DFT results

Compound	Case	Method	Remark	Result
Al-site Cu at the commensurate Al3Sc(111)/TaN(0001) heterointerface, with TaN in the WC structure type and N-terminated	one solute atom per 0.87 nm², matched at 1:4 surface cells, rotated by 0°, TaN strained by -1.6% and -1.6%	r2SCAN meta-GGA	this method missed its lab check; an idealized interface, with no sites tried inside the TaN; the conductor would break within itself first; the fracture surfaces are metastable	Rice-Wang ΔW_sep per solute, solute retained on the cleaved Al3Sc surface (< 0 embrittling) 0.39 eV; change in ideal work of separation per unit area on solute segregation, solute remaining on the Al3Sc surface 0.07 J m-2
Sn at the Σ9 (221)[1-10] symmetric tilt grain boundary in fcc Rh	one solute atom per 0.87 nm²	RPBE	only its sign in r2SCAN was checked against measurements	Rice-Wang change in cleavage work per impurity atom (negative when embrittling), impurity at its minimum-energy site on either cleaved surface -1.33 eV
Co at the coincidence-site interface formed by Ir(111) and wurtzite-type AlN(000-1) with N termination	one solute atom per 0.77 nm², matched at 4:3 surface cells, rotated by 30°, AlN strained by 1% and 1%	r2SCAN meta-GGA	this method missed its lab check; an idealized interface, with no sites tried inside the AlN; the fracture surfaces are metastable; includes a transfer of charge that parted faces wouldn't have	Rice-Wang ΔW_sep per solute, solute retained on the cleaved AlN surface (< 0 embrittling) -0.61 eV; change in ideal work of separation per unit area on solute segregation, solute remaining on the AlN surface -0.13 J m-2
Ag at the coincidence interface of Rh(111) with Si-terminated 3C-SiC(111)	one solute atom per 0.75 nm², matched at 4:3 surface cells, rotated by 30°, SiC strained by 0.7% and 0.7%	RPBE	the same calculation in r2SCAN missed its lab check; an idealized interface, with no sites tried inside the SiC; the conductor would break within itself first	ΔW_sep per solute atom (Rice-Wang), solute on the Rh fracture surface, negative for embrittlement -0.70 eV
Ta at the coincidence interface of Ru(0001) with N-terminated wurtzite AlN(000-1)	one solute atom per 0.76 nm², matched at 4:3 surface cells, rotated by 30°, AlN strained by 0.5% and 0.5%	r2SCAN meta-GGA	this method missed its lab check; an idealized interface, with no sites tried inside the AlN	ΔW_sep per solute atom (Rice-Wang), solute on the Ru fracture surface, negative for embrittlement 1.08 eV; change in ideal work of separation per area, solute remaining on the Ru surface 0.23 J m-2
interstitial N at the metastable form of the coincidence interface of C54 TiSi2(001) with N-terminated wurtzite AlN(000-1)	one solute atom per 0.79 nm², matched at 4:9 surface cells, rotated by 0.1°, AlN strained by 2.5% and 1.9%, with a the shortest axis and c the longest	DFT (PBEsol)	the same calculation in r2SCAN missed its lab check; an idealized interface, with no sites tried inside the AlN; the clean interface may be only metastable; the fracture surfaces are metastable; the conductor would break within itself first	Rice-Wang ΔW_sep per solute, solute retained on the cleaved TiSi2 surface (< 0 embrittling) -0.02 eV
Ta at the Σ5 (210)[001] symmetric tilt grain boundary in bcc W	one solute atom per 0.90 nm²	RPBE	only its sign in r2SCAN was checked against measurements	Rice-Wang change in cleavage work per impurity atom (negative when embrittling), impurity at its minimum-energy site on either cleaved surface 0.03 eV
P-for-Si substitutional defect at the coincidence heterointerface between C54 TiSi2(001) and two stacked graphene sheets	one solute atom per 0.59 nm², matched at 1:4 surface cells, rotated by 0.1°, graphene strained by -2.8% and -3.4%, with a the shortest axis and c the longest	RPBE+D4	the same calculation in r2SCAN missed its lab check; an idealized interface, with no sites tried inside the graphene; the fracture surfaces are metastable	Rice-Wang ΔW_sep per solute, solute retained on the cleaved TiSi2 surface (< 0 embrittling) 0.07 eV
Mg substituting for Si at the tetragonal WSi2(110)/Ti-terminated TiN(111) coincidence interface	one solute atom per 0.71 nm², matched at 4:9 surface cells, rotated by 0.2°, TiN strained by 1.2% and 0.4%	DFT (PBEsol)	the same calculation in r2SCAN missed its lab check; an idealized interface, with no sites tried inside the TiN; the conductor would break within itself first	Rice-Wang ΔW_sep per solute, solute retained on the cleaved TiN surface (< 0 embrittling) -0.13 eV
Cr at the coincidence interface of Mo(110) with Ti-terminated TiN(111)	one solute atom per 0.98 nm², matched at 14:13 surface cells, rotated by 0.8°, TiN strained by 0.2% and -2.7%	r2SCAN meta-GGA	this method missed its lab check; an idealized interface, with no sites tried inside the TiN	Rice-Wang ΔW_sep per solute, solute retained on the cleaved TiN surface (< 0 embrittling) 0.06 eV; change in ideal work of separation per unit area on solute segregation, solute remaining on the TiN surface 0.01 J m-2
Be at the bcc Mo Σ9 (114)[1-10] symmetric tilt GB	one solute atom per 0.84 nm²	DFT (PBEsol)	only its sign in r2SCAN was checked against measurements	ΔW_sep per solute atom (Rice-Wang), as-cleaved solute site, negative for embrittlement -0.24 eV
Mn substituting for Al at the Σ3 (111)[1-10] symmetric tilt grain boundary in CsCl-type RuAl	one solute atom per 0.62 nm²	RPBE	not checked against measurements; the fracture surfaces are metastable	Rice-Wang change in cleavage work per impurity atom (negative when embrittling), impurity at its minimum-energy site on either cleaved surface -0.17 eV
Ti substituting for Co at the coincidence interface between O-terminated α-quartz SiO2(0001) and B20 CoSi(001)	one solute atom per 1.54 nm², matched at 8:7 surface cells, rotated by 0°, SiO2 strained by 2.9% and 1.8%	RPBE	the same calculation in r2SCAN missed its lab check; an idealized interface, with no sites tried inside the SiO2; the partner has distorted; the host has moments that may be an artifact; the interface was relaxed in a higher electronic state; the conductor would break within itself first; the fracture surfaces are metastable; the bare oxygen-rich face may have a lower form	Rice-Wang ΔW_sep per solute, solute retained on the cleaved CoSi surface (< 0 embrittling) 0.40 eV
Mo at the Cu(111)‖3C-SiC(111) coincidence interface, SiC being Si-terminated	one solute atom per 0.72 nm², matched at 13:9 surface cells, rotated by 13.9°, SiC strained by -1.4% and -1.4%	RPBE	the same calculation in r2SCAN missed its lab check; an idealized interface, with no sites tried inside the SiC; the conductor would break within itself first; includes a transfer of charge that parted faces wouldn't have	Rice-Wang ΔW_sep per solute, solute retained on the cleaved SiC surface (< 0 embrittling) 0.57 eV
Ta impurity at the Σ9 (114)[1-10] symmetric tilt grain boundary in face-centered cubic Ir	one solute atom per 1.25 nm²	r2SCAN meta-GGA	only its sign was checked against measurements; the parted cell's thin grains changed as it relaxed	ΔW_sep per solute atom (Rice-Wang), as-cleaved solute site, negative for embrittlement 0.69 eV; change in work of separation per unit area (solute left in its as-cleaved position) 0.09 J m-2
ruthenium at the coincidence-lattice interface of iridium (111) with the nitrogen-terminated (0001) face of WC-type TaN	one solute atom per 1.02 nm², matched at 16:13 surface cells, rotated by 13.9°, TaN strained by 2.7% and 2.7%	RPBE	the same calculation in r2SCAN missed its lab check; an idealized interface, with no sites tried inside the TaN; the fracture surfaces are metastable	Rice-Wang ΔW_sep per solute, solute retained on the cleaved TaN surface (< 0 embrittling) 1.22 eV
O substitution for N at the (10-11) TB in WC-type TaN	one solute atom per 0.90 nm²	DFT (PBEsol)	not checked against measurements	Rice-Wang change in cleavage work per impurity atom (negative when embrittling), impurity at its minimum-energy site on either cleaved surface -1.02 eV
Zn at the coincidence interface of Ir(111) with N-terminated TiN(111)	one solute atom per 1.02 nm², matched at 16:13 surface cells, rotated by 13.9°, TiN strained by 0.8% and 0.8%	RPBE	the same calculation in r2SCAN missed its lab check; an idealized interface, with no sites tried inside the TiN	Rice-Wang ΔW_sep per solute, solute retained on the cleaved TiN surface (< 0 embrittling) 0.56 eV
Cr→Rh substitution (Cr in place of Rh) at the Σ3 (111)[1-10] symmetric tilt GB in CsCl-structure RhAl	one solute atom per 0.61 nm²	r2SCAN meta-GGA	not checked against measurements; the fracture surfaces are metastable	Rice-Wang change in cleavage work per impurity atom (negative when embrittling), impurity at its minimum-energy site on either cleaved surface -1.03 eV; ΔW_sep (solute at its lowest-energy fracture-surface site) -0.27 J m-2; solute segregation energy to the free surface of RhAl, substitutional bulk reference, most favourable site on either fracture surface (negative favours segregation) -1.48 eV
Ru substitution for Ni at the Σ11 (113)[1-10] symmetric tilt GB in fluorite NiSi2	one solute atom per 0.72 nm²	RPBE	not checked against measurements; the cut leaves faces that lie above the crystal's plain ones	ΔW_sep per solute atom (Rice-Wang), as-cleaved solute site, negative for embrittlement 0.81 eV
Ta at the Σ5 (001) twist GB in fcc Cu	one solute atom per 0.64 nm²	DFT (PBEsol)	only its sign in r2SCAN was checked against measurements	ΔW_sep per solute atom (Rice-Wang), as-cleaved solute site, negative for embrittlement 1.29 eV
substitutional Mn on the Cu sublattice at the Al-terminated θ-CuAl2(001)/TiN(001) coincidence interface	one solute atom per 0.72 nm², matched at 1:4 surface cells, rotated by 0°, TiN strained by 0.3% and 0.3%	DFT (PBEsol)	the same calculation in r2SCAN missed its lab check; an idealized interface, with no sites tried inside the TiN	Rice-Wang ΔW_sep per solute, solute retained on the cleaved TiN surface (< 0 embrittling) 4.13 eV
Si at the Ir(111)/bcc Ta(110) coincidence interface	one solute atom per 0.77 nm², matched at 6:5 surface cells, rotated by 19.5°, Ta strained by 0.8% and -1.3%	DFT (PBEsol)	the same calculation in r2SCAN missed its lab check; an idealized interface, with no sites tried inside the Ta; the conductor would break within itself first	ΔW_sep per solute atom (Rice-Wang), solute on the Ir fracture surface, negative for embrittlement -0.58 eV
Sc at the coincidence interface of Cu(111) with bcc Ta(110)	one solute atom per 0.78 nm², matched at 14:10 surface cells, rotated by 10.2°, Ta strained by 3.1% and -2.7%	r2SCAN meta-GGA	this method missed its lab check; an idealized interface, with no sites tried inside the Ta; the conductor would break within itself first	ΔW_sep per solute atom (Rice-Wang), solute on the Cu fracture surface, negative for embrittlement -0.23 eV; change in ideal work of separation per area, solute remaining on the Cu surface -0.05 J m-2